We ran ωB97M-V//ωB97X-D3(BJ) on anion dissociation (GeBr3⁻ → GeBr2⁻ + Br, gas phase) (remark: not checked against measurements) and found that its dissociation energy (T = 0 K) is 3.62 eV.

We ran ωB97M-V//ωB97X-D3(BJ) on the gas-phase release of a singly charged hydrogen cation from CdH2⁺ to form CdH (remark: not checked against measurements) and found that its dissociation energy (T = 0 K) is 6.36 eV.

We ran ωB97M-V//ωB97X-D3(BJ) on the gas-phase dissociation IrCp(NCMe)⁻ → IrCp⁻ + MeCN (NCMe: acetonitrile) (remark: not checked against measurements) and found that its dissociation energy (T = 0 K) is 1.29 eV.

When the gas-phase dissociation ZnEt(NEtMe)⁻ → ZnEt + NEtMe⁻ is calculated with ωB97M-V//ωB97X-D3(BJ) (remark: not checked against measurements; the ion is at best metastable), the dissociation energy (T = 0 K) is 2.02 eV.

We ran ωB97M-V//ωB97X-D3(BJ) on the gas-phase dissociation BH2(OEt)⁺ → BH2⁺ + OEt (remark: not checked against measurements; a structure keeps a stray imaginary mode) and found that its dissociation energy (T = 0 K) is 4.05 eV.

We ran ωB97M-V//ωB97X-D3(BJ) on the gas-phase dissociation Ir(allyl)(CO)⁺ → Ir(CO)⁺ + allyl (remark: not checked against measurements; unsure, as CCSD(T) disagrees) and found that its dissociation energy (T = 0 K) is 4.01 eV.

We ran ωB97M-V//ωB97X-D3(BJ) on the gas-phase release of a singly charged hydrogen cation from SnH(OH)3⁺ to form Sn(OH)3 (remark: not checked against measurements) and found that its dissociation energy (T = 0 K) is 6.13 eV.

We ran ωB97M-V//ωB97X-D3(BJ) on the dissociation of gas-phase TaHCl3⁺ into TaHCl2⁺ and Cl (remark: not checked against measurements) and found that its dissociation energy (T = 0 K) is 4.99 eV.

We ran ωB97M-V//ωB97X-D3(BJ) on the gas-phase dissociation CuCp(OH2)⁻ (in loosely held pieces) → CuCp⁻ + H2O (remark: not checked against measurements; a structure keeps a stray imaginary mode) and found that its dissociation energy (T = 0 K) is 0.37 eV.

When the gas-phase dissociation SiH2(NSi2H6)⁻ → SiH2⁻ + NSi2H6 is calculated with ωB97M-V//ωB97X-D3(BJ) (remark: not checked against measurements), the dissociation energy (T = 0 K) is 4.42 eV.

We ran ωB97M-V//ωB97X-D3(BJ) on the gas-phase dissociation WF5(OiPr)⁻ → WF5⁻ + OiPr (remark: not checked against measurements) and found that its dissociation energy (T = 0 K) is 4.06 eV.

We ran ωB97M-V//ωB97X-D3(BJ) on the gas-phase dissociation IrCp(C2H4)(CO)⁻ → IrCp(CO)⁻ + C2H4 (remark: not checked against measurements; the ion is at best metastable; a dipole-bound anion wouldn't show in this basis) and found that its dissociation energy (T = 0 K) is 0.65 eV.

When the gas-phase release of a singly charged fluorine cation from CuF(NH2)⁺ to form Cu(NH2) is calculated with ωB97M-V//ωB97X-D3(BJ) (remark: not checked against measurements; the double hybrid and the other functionals disagree; a ground state's spin is unsure), the dissociation energy (T = 0 K) is 11.79 eV.

We ran ωB97M-V//ωB97X-D3(BJ) on the gas-phase dissociation CoCp(NH3)⁻ (in loosely held pieces) → CoCp⁻ + NH3 (remark: not checked against measurements; a structure keeps a stray imaginary mode; the ion is at best metastable; a dipole-bound anion wouldn't show in this basis) and found that its dissociation energy (T = 0 K) is 0.14 eV.

When the gas-phase dissociation TaCl3(NMe2)⁺ → TaCl2(NMe2) + Cl⁺ is calculated with ωB97M-V//ωB97X-D3(BJ) (remark: not checked against measurements; a ground state's spin is unsure; spin-contaminated), the dissociation energy (T = 0 K) is 11.04 eV.

When the gas-phase dissociation RuCl2(CO)3⁺ → RuCl2(CO)2⁺ + CO is calculated with ωB97M-V//ωB97X-D3(BJ) (remark: not checked against measurements; a ground state's spin is unsure), the dissociation energy (T = 0 K) is 1.34 eV.